Computed values

compound & symmetry & case & method & remark & result \\
\hline
Hf₄C₃N & #166 & (112̄0) face, d_slab = 4.9 Å & DFT (LDA) & - & workfunction 3.86 eV \\
Sr2ScTaO6 & Fm-3m & - & DFT (PBEsol) & - & G_H 99.37 GPa; Young's modulus (Voigt–Reuss–Hill average) 248.7 GPa; elastic constant C11 337.3 GPa; elastic constant C12 81.16 GPa; elastic constant C44 83.79 GPa; highest Gamma-point phonon wavenumber of the calculated cell 869.6 cm-1 \\
In₆Te₅S & - & ultrathin sheet & hybrid DFT (HSE06) & doubtful & ionisation energy 5.89 eV \\
Ge₂SSe & - & ultrathin sheet, biaxially strained in-plane by -1.2% & SCAN & - & electron affinity (EA) 3.36 eV \\